DFT results

r2SCAN on HSE06 geometries run on ordered Hf0.5Zr0.5O2 (Pc), Al_{Zr} defect, polar orthorhombic phase, Hf and Zr in alternate (001) planes, charge 0, spin 1/2, about C1 symmetry, nucleus: O with 2 Zr at 2.00 to 2.26 Å and 1 Hf at 2.13 Å, 2.68 Å from the atom with the most spin (remark: a lower, rearranged state exists) finished: quadrupole coupling eQVzz/h of ¹⁷O = 1.60 MHz, net spin on the atom (in its Voronoi cell) = 0.065 electrons
rev-vdW-DF2 run on Ru(CH2)* on Ru(0001) (remark: this method missed its lab check) finished: formation energy (against Ru(s), CH4(g) and H2(g)) = 1.95 eV
PBEsol ΔSCF on r2SCAN geometries run on C-type Y2O3, (O_{i}–H_{i}) defect complex, charge +1, atom: O with 1 H at 0.99 Å, 4 Y at 2.37 to 2.81 Å and 1 O at 2.72 Å, 1.0 Å from the defect (remark: such values missed their lab check) finished: core-level O 1s binding-energy shift (relative to the perfect crystal) = 2.42 eV
a collision-limit estimate on ωB97M-V//PBE0-D3(BJ) run on gas-phase reaction [Lu(OEt)3]2 → 2 Lu(OEt)3 (remark: not checked against measurements) finished: log10 of an upper bound on the high-pressure rate constant in s⁻¹ (200 °C) = -9.7, log10 of an upper bound on the high-pressure rate constant in s⁻¹ (300 °C) = -3.8, log10 of an upper bound on the high-pressure rate constant in s⁻¹ (400 °C) = 0.3
PBEsol run on P21/c-phase ZrO2 with 3.12% of cation sites Al, 3.12% of cation sites Gd and 1.56% of O sites vacant to compensate charge, stress-free, one quasi-random Zr30AlGdO63 cell (remark: not checked against measurements) finished: mean optical permittivity = 5.22
r2SCAN+rVV10 run on H-passivated Si(111) surface with one H bonded to each top-layer Si, gain peak (mostly the Si-H stretch of SiH bonded to three Si; the higher in wavenumber of 2 such) in the infrared difference spectrum (after less before, reacting groups only, field normal to the surface, 20 cm-1 line width) of the step Si-H* + SiMe3(NMe2) → Si-SiMe3* + HNMe2, 1.2 nm² cell (remark: not checked against measurements; this method's intensities are noisy on Si and Ge, and weak ones by twofold or more; the product may have lower forms) finished: infrared intensity gained (per cell, as that of one line of the same height) = 30 km/mol
r2SCAN+rVV10 run on O/Ge(100), coverage 6.3 O nm⁻², adsorbed on the clean p(2×2) buckled-dimer reconstruction, 1.28 nm² cell (remark: a rebuilt layer, which a real surface needn't reach) finished: mean Bader charge (added O bonded to 2 Ge) = -1.25 e, mean O-Ge bond length (added O bonded to 2 Ge) = 1.785 Å
PBEsol run on polar orthorhombic (Pca21) HfO2 with V on 3.12% of the cation sites and N on 1.56% of the anion sites, stress-free, one quasi-random Hf31VO63N cell, lowest unconstrained path found for polarization reversal in 32 formula units (remark: not checked against measurements) finished: switching barrier = 58.7 meV per formula unit